Simulation summary

Crystal; Space group; System; Method; Remark; Result
HfS2 (hafnium sulfide); No. 166; holes; r²SCAN + SOC; The undoped crystal's own electrons and holes change the coefficient by 10 μV/K or more up to 10¹⁸ per cm³ at 900 K, and the second set's often at heavier doping and lower temperature too. Those values hang on the gap, and on giving electrons and holes the same relaxation time. r2SCAN usually makes a gap too narrow. HSE06 gives these bands a gap of 1.80 eV; "absolute Seebeck coefficient S(T = 600 K) at doping level N = 1e+18 cm⁻³ 667 uV/K; absolute Seebeck coefficient S(T = 600 K) at doping level N = 1e+19 cm⁻³ 469 uV/K; absolute Seebeck coefficient S(T = 600 K) at doping level N = 1e+20 cm⁻³ 272 uV/K; absolute Seebeck coefficient S(T = 600 K) at doping level N = 1e+21 cm⁻³ 101 uV/K"
ordered Ba0.5Ca0.5As; No. 187; electrons; HSE06 + SOC; -; "absolute Seebeck coefficient S(T = 600 K) at doping level N = 1e+18 cm⁻³ -408 uV/K; absolute Seebeck coefficient S(T = 600 K) at doping level N = 1e+19 cm⁻³ -267 uV/K; absolute Seebeck coefficient S(T = 600 K) at doping level N = 1e+20 cm⁻³ -108 uV/K"
Ba2MgP2 (barium magnesium phosphide); No. 36; electrons; r²SCAN + SOC; -; "absolute Seebeck coefficient S(T = 600 K) at doping level N = 1e+18 cm⁻³ -513 uV/K; absolute Seebeck coefficient S(T = 600 K) at doping level N = 1e+19 cm⁻³ -318 uV/K; absolute Seebeck coefficient S(T = 600 K) at doping level N = 1e+20 cm⁻³ -146 uV/K; absolute Seebeck coefficient S(T = 600 K) at doping level N = 1e+21 cm⁻³ -71 uV/K"
chalcopyrite LiGaTe2; I-42d; electrons; HSE06 + SOC; -; "absolute Seebeck coefficient S(T = 600 K) at doping level N = 1e+18 cm⁻³ -679 uV/K; absolute Seebeck coefficient S(T = 600 K) at doping level N = 1e+19 cm⁻³ -482 uV/K; absolute Seebeck coefficient S(T = 600 K) at doping level N = 1e+20 cm⁻³ -290 uV/K; absolute Seebeck coefficient S(T = 600 K) at doping level N = 1e+21 cm⁻³ -126 uV/K"
LaF3; Pmmn; holes; HSE06 + SOC; -; "absolute Seebeck coefficient S(T = 600 K) at doping level N = 1e+18 cm⁻³ 801 uV/K; absolute Seebeck coefficient S(T = 600 K) at doping level N = 1e+19 cm⁻³ 603 uV/K; absolute Seebeck coefficient S(T = 600 K) at doping level N = 1e+20 cm⁻³ 406 uV/K; absolute Seebeck coefficient S(T = 600 K) at doping level N = 1e+21 cm⁻³ 221 uV/K"
GaS2 (gallium sulfide); No. 2; electrons; r²SCAN + SOC; -; "absolute Seebeck coefficient S(T = 600 K) at doping level N = 1e+18 cm⁻³ -565 uV/K; absolute Seebeck coefficient S(T = 600 K) at doping level N = 1e+19 cm⁻³ -370 uV/K; absolute Seebeck coefficient S(T = 600 K) at doping level N = 1e+20 cm⁻³ -200 uV/K; absolute Seebeck coefficient S(T = 600 K) at doping level N = 1e+21 cm⁻³ -73 uV/K"
cubic BaBiO3; Fm-3m; holes; HSE06 + SOC; -; "absolute Seebeck coefficient S(T = 600 K) at doping level N = 1e+18 cm⁻³ -54 uV/K; absolute Seebeck coefficient S(T = 600 K) at doping level N = 1e+19 cm⁻³ 102 uV/K; absolute Seebeck coefficient S(T = 600 K) at doping level N = 1e+20 cm⁻³ 281 uV/K; absolute Seebeck coefficient S(T = 600 K) at doping level N = 1e+21 cm⁻³ 93 uV/K"
GeNb2O6; No. 15; holes; HSE06 + SOC; -; "absolute Seebeck coefficient S(T = 600 K) at doping level N = 1e+18 cm⁻³ 691 uV/K; absolute Seebeck coefficient S(T = 600 K) at doping level N = 1e+19 cm⁻³ 493 uV/K; absolute Seebeck coefficient S(T = 600 K) at doping level N = 1e+20 cm⁻³ 296 uV/K; absolute Seebeck coefficient S(T = 600 K) at doping level N = 1e+21 cm⁻³ 110 uV/K"
LiBiO2 (lithium bismuth oxide); No. 72; holes; HSE06 + SOC; -; "absolute Seebeck coefficient S(T = 600 K) at doping level N = 1e+18 cm⁻³ 667 uV/K; absolute Seebeck coefficient S(T = 600 K) at doping level N = 1e+19 cm⁻³ 468 uV/K; absolute Seebeck coefficient S(T = 600 K) at doping level N = 1e+20 cm⁻³ 270 uV/K; absolute Seebeck coefficient S(T = 600 K) at doping level N = 1e+21 cm⁻³ 84 uV/K"
SrHgO2 (strontium mercury oxide); No. 166; electrons; HSE06 + SOC; -; "absolute Seebeck coefficient S(T = 600 K) at doping level N = 1e+18 cm⁻³ -707 uV/K; absolute Seebeck coefficient S(T = 600 K) at doping level N = 1e+19 cm⁻³ -508 uV/K; absolute Seebeck coefficient S(T = 600 K) at doping level N = 1e+20 cm⁻³ -313 uV/K; absolute Seebeck coefficient S(T = 600 K) at doping level N = 1e+21 cm⁻³ -136 uV/K"
SrBr2 (strontium bromide); No. 62; electrons; HSE06 + SOC; -; "absolute Seebeck coefficient S(T = 600 K) at doping level N = 1e+18 cm⁻³ -445 uV/K; absolute Seebeck coefficient S(T = 600 K) at doping level N = 1e+19 cm⁻³ -253 uV/K; absolute Seebeck coefficient S(T = 600 K) at doping level N = 1e+20 cm⁻³ -87 uV/K"
C4H8Cl2GeO2; No. 15; holes; HSE06 + SOC; -; "absolute Seebeck coefficient S(T = 600 K) at doping level N = 1e+18 cm⁻³ 758 uV/K; absolute Seebeck coefficient S(T = 600 K) at doping level N = 1e+19 cm⁻³ 560 uV/K; absolute Seebeck coefficient S(T = 600 K) at doping level N = 1e+20 cm⁻³ 362 uV/K; absolute Seebeck coefficient S(T = 600 K) at doping level N = 1e+21 cm⁻³ 168 uV/K"
YAl3N4 (yttrium aluminum nitride); No. 8; holes; HSE06 + SOC; -; "absolute Seebeck coefficient S(T = 600 K) at doping level N = 1e+18 cm⁻³ 746 uV/K; absolute Seebeck coefficient S(T = 600 K) at doping level N = 1e+19 cm⁻³ 548 uV/K; absolute Seebeck coefficient S(T = 600 K) at doping level N = 1e+20 cm⁻³ 350 uV/K; absolute Seebeck coefficient S(T = 600 K) at doping level N = 1e+21 cm⁻³ 154 uV/K"
ordered Sr0.75Ca0.25HfO3; No. 6; electrons; HSE06 + SOC; -; "absolute Seebeck coefficient S(T = 600 K) at doping level N = 1e+18 cm⁻³ -584 uV/K; absolute Seebeck coefficient S(T = 600 K) at doping level N = 1e+19 cm⁻³ -388 uV/K; absolute Seebeck coefficient S(T = 600 K) at doping level N = 1e+20 cm⁻³ -210 uV/K; absolute Seebeck coefficient S(T = 600 K) at doping level N = 1e+21 cm⁻³ -91 uV/K"
PtIn6Ga2O8 (platinum indium gallium oxide); No. 225; holes; r²SCAN + SOC; "The undoped crystal's own electrons and holes change the coefficient by 10 μV/K or more up to 10¹⁸ per cm³ at 600 K and up to 10¹⁹ at 900 K, and the second set's often at heavier doping and lower temperature too. Those values, of which some even have their sign reversed, hang on the gap, and on giving electrons and holes the same relaxation time. r2SCAN usually makes a gap too narrow. HSE06 gives these bands a gap of 1.47 eV; The holes are so heavy that they may hop rather than move in bands, which the calculation assumes"; "absolute Seebeck coefficient S(T = 600 K) at doping level N = 1e+18 cm⁻³ 779 uV/K; absolute Seebeck coefficient S(T = 600 K) at doping level N = 1e+19 cm⁻³ 614 uV/K; absolute Seebeck coefficient S(T = 600 K) at doping level N = 1e+20 cm⁻³ 415 uV/K; absolute Seebeck coefficient S(T = 600 K) at doping level N = 1e+21 cm⁻³ 212 uV/K"
Ba2AgSbO6; I4/m; holes; r²SCAN + SOC; The undoped crystal's own electrons and holes change the coefficient by 10 μV/K or more up to 10¹⁸ per cm³ at 600 K and up to 10²⁰ at 900 K, and the second set's often at heavier doping and lower temperature too. Those values, of which some even have their sign reversed, hang on the gap, and on giving electrons and holes the same relaxation time. r2SCAN usually makes a gap too narrow. HSE06 gives these bands a gap of 1.86 eV; "absolute Seebeck coefficient S(T = 600 K) at doping level N = 1e+18 cm⁻³ 769 uV/K; absolute Seebeck coefficient S(T = 600 K) at doping level N = 1e+19 cm⁻³ 653 uV/K; absolute Seebeck coefficient S(T = 600 K) at doping level N = 1e+20 cm⁻³ 456 uV/K; absolute Seebeck coefficient S(T = 600 K) at doping level N = 1e+21 cm⁻³ 261 uV/K"
Rb2(N3)I; No. 127; electrons; HSE06 + SOC; -; "absolute Seebeck coefficient S(T = 600 K) at doping level N = 1e+18 cm⁻³ -578 uV/K; absolute Seebeck coefficient S(T = 600 K) at doping level N = 1e+19 cm⁻³ -380 uV/K; absolute Seebeck coefficient S(T = 600 K) at doping level N = 1e+20 cm⁻³ -190 uV/K; absolute Seebeck coefficient S(T = 600 K) at doping level N = 1e+21 cm⁻³ -54 uV/K"
LuScO3 (lutetium scandium oxide); No. 194; electrons; r²SCAN + SOC; -; "absolute Seebeck coefficient S(T = 600 K) at doping level N = 1e+18 cm⁻³ -691 uV/K; absolute Seebeck coefficient S(T = 600 K) at doping level N = 1e+19 cm⁻³ -492 uV/K; absolute Seebeck coefficient S(T = 600 K) at doping level N = 1e+20 cm⁻³ -294 uV/K; absolute Seebeck coefficient S(T = 600 K) at doping level N = 1e+21 cm⁻³ -103 uV/K"
K2MgCl4 (potassium magnesium chloride); No. 139; electrons; r²SCAN + SOC; -; "absolute Seebeck coefficient S(T = 600 K) at doping level N = 1e+18 cm⁻³ -473 uV/K; absolute Seebeck coefficient S(T = 600 K) at doping level N = 1e+19 cm⁻³ -278 uV/K; absolute Seebeck coefficient S(T = 600 K) at doping level N = 1e+20 cm⁻³ -110 uV/K"
ZnPtF6 (zinc platinum fluoride); No. 148; electrons; r²SCAN + SOC; -; "absolute Seebeck coefficient S(T = 600 K) at doping level N = 1e+18 cm⁻³ -796 uV/K; absolute Seebeck coefficient S(T = 600 K) at doping level N = 1e+19 cm⁻³ -598 uV/K; absolute Seebeck coefficient S(T = 600 K) at doping level N = 1e+20 cm⁻³ -400 uV/K; absolute Seebeck coefficient S(T = 600 K) at doping level N = 1e+21 cm⁻³ -205 uV/K"
Ca3(BO3)2; No. 167; electrons; HSE06 + SOC; -; "absolute Seebeck coefficient S(T = 600 K) at doping level N = 1e+18 cm⁻³ -501 uV/K; absolute Seebeck coefficient S(T = 600 K) at doping level N = 1e+19 cm⁻³ -305 uV/K; absolute Seebeck coefficient S(T = 600 K) at doping level N = 1e+20 cm⁻³ -130 uV/K"
57R-SiC; No. 160; holes; r²SCAN + SOC; -; "absolute Seebeck coefficient S(T = 600 K) at doping level N = 1e+18 cm⁻³ 704 uV/K; absolute Seebeck coefficient S(T = 600 K) at doping level N = 1e+19 cm⁻³ 506 uV/K; absolute Seebeck coefficient S(T = 600 K) at doping level N = 1e+20 cm⁻³ 309 uV/K; absolute Seebeck coefficient S(T = 600 K) at doping level N = 1e+21 cm⁻³ 127 uV/K"
TlPbI3; Cmcm; holes; r²SCAN + SOC; -; "absolute Seebeck coefficient S(T = 600 K) at doping level N = 1e+18 cm⁻³ 653 uV/K; absolute Seebeck coefficient S(T = 600 K) at doping level N = 1e+19 cm⁻³ 456 uV/K; absolute Seebeck coefficient S(T = 600 K) at doping level N = 1e+20 cm⁻³ 265 uV/K; absolute Seebeck coefficient S(T = 600 K) at doping level N = 1e+21 cm⁻³ 97 uV/K"
Cs2Te2 (cesium telluride); No. 55; electrons; HSE06 + SOC; -; "absolute Seebeck coefficient S(T = 600 K) at doping level N = 1e+18 cm⁻³ -675 uV/K; absolute Seebeck coefficient S(T = 600 K) at doping level N = 1e+19 cm⁻³ -477 uV/K; absolute Seebeck coefficient S(T = 600 K) at doping level N = 1e+20 cm⁻³ -282 uV/K; absolute Seebeck coefficient S(T = 600 K) at doping level N = 1e+21 cm⁻³ -108 uV/K"
Ag3Sc(PO4)2; C2/m; holes; HSE06 + SOC; The holes are so heavy that they may hop rather than move in bands, which the calculation assumes; "absolute Seebeck coefficient S(T = 600 K) at doping level N = 1e+18 cm⁻³ 807 uV/K; absolute Seebeck coefficient S(T = 600 K) at doping level N = 1e+19 cm⁻³ 608 uV/K; absolute Seebeck coefficient S(T = 600 K) at doping level N = 1e+20 cm⁻³ 409 uV/K; absolute Seebeck coefficient S(T = 600 K) at doping level N = 1e+21 cm⁻³ 207 uV/K"
α-cristobalite SiO2; P41212; electrons; r²SCAN + SOC; -; "absolute Seebeck coefficient S(T = 600 K) at doping level N = 1e+18 cm⁻³ -503 uV/K; absolute Seebeck coefficient S(T = 600 K) at doping level N = 1e+19 cm⁻³ -307 uV/K; absolute Seebeck coefficient S(T = 600 K) at doping level N = 1e+20 cm⁻³ -131 uV/K"
AgAlTeS; No. 24; holes; HSE06 + SOC; -; "absolute Seebeck coefficient S(T = 600 K) at doping level N = 1e+18 cm⁻³ 638 uV/K; absolute Seebeck coefficient S(T = 600 K) at doping level N = 1e+19 cm⁻³ 443 uV/K; absolute Seebeck coefficient S(T = 600 K) at doping level N = 1e+20 cm⁻³ 270 uV/K; absolute Seebeck coefficient S(T = 600 K) at doping level N = 1e+21 cm⁻³ 136 uV/K"
Sr3Al2Ge2 (strontium aluminum germanide); No. 71; electrons; r²SCAN + SOC; The undoped crystal's own electrons and holes change the coefficient by 10 μV/K or more up to 10²¹ per cm³ at 300 K, up to 10²¹ at 600 K and up to 10²¹ at 900 K, and the second set's often at heavier doping and lower temperature too. Those values hang on the overlap, and on giving electrons and holes the same relaxation time. r2SCAN can close a real gap. HSE06 gives these bands no gap; "absolute Seebeck coefficient S(T = 600 K) at doping level N = 1e+18 cm⁻³ -5 uV/K; absolute Seebeck coefficient S(T = 600 K) at doping level N = 1e+19 cm⁻³ -5 uV/K; absolute Seebeck coefficient S(T = 600 K) at doping level N = 1e+20 cm⁻³ -4 uV/K; absolute Seebeck coefficient S(T = 600 K) at doping level N = 1e+21 cm⁻³ -2 uV/K"
HfSn2F8; C2/m; holes; r²SCAN + SOC; -; "absolute Seebeck coefficient S(T = 600 K) at doping level N = 1e+18 cm⁻³ 700 uV/K; absolute Seebeck coefficient S(T = 600 K) at doping level N = 1e+19 cm⁻³ 502 uV/K; absolute Seebeck coefficient S(T = 600 K) at doping level N = 1e+20 cm⁻³ 308 uV/K; absolute Seebeck coefficient S(T = 600 K) at doping level N = 1e+21 cm⁻³ 143 uV/K"
CsNa2Cl3·2H2O; No. 15; electrons; r²SCAN + SOC; -; "absolute Seebeck coefficient S(T = 600 K) at doping level N = 1e+18 cm⁻³ -475 uV/K; absolute Seebeck coefficient S(T = 600 K) at doping level N = 1e+19 cm⁻³ -280 uV/K; absolute Seebeck coefficient S(T = 600 K) at doping level N = 1e+20 cm⁻³ -111 uV/K"
Ga2S3 (gallium sulfide); No. 44; holes; r²SCAN + SOC; -; "absolute Seebeck coefficient S(T = 600 K) at doping level N = 1e+18 cm⁻³ 674 uV/K; absolute Seebeck coefficient S(T = 600 K) at doping level N = 1e+19 cm⁻³ 476 uV/K; absolute Seebeck coefficient S(T = 600 K) at doping level N = 1e+20 cm⁻³ 282 uV/K; absolute Seebeck coefficient S(T = 600 K) at doping level N = 1e+21 cm⁻³ 110 uV/K"
LiCa2C3H; No. 127; holes; HSE06 + SOC; -; "absolute Seebeck coefficient S(T = 600 K) at doping level N = 1e+18 cm⁻³ 481 uV/K; absolute Seebeck coefficient S(T = 600 K) at doping level N = 1e+19 cm⁻³ 286 uV/K; absolute Seebeck coefficient S(T = 600 K) at doping level N = 1e+20 cm⁻³ 120 uV/K"